At the r2SCAN level, Li₃MnH₅ (space group Cm, No. 8) shows a theoretical min. direct gap of 1.42 eV. At the r2SCAN+U level, Na₅Fe₄O₉ (space group Imm2, No. 44) shows a ΔEf of -1.63 eV per atom. According to r2SCAN, RhSn₂ (space group I4/mcm, No. 140) has a shear elastic modulus of 55 GPa and a Young's modulus of 143 GPa. According to r2SCAN, SrBi₂O₆ (space group P3̄1m, No. 162) has a crystallographic density Dx of 6.92 g/cc, a ΔE vs. competing phases of 21 meV per atom and an E_coh of 4.09 eV per atom.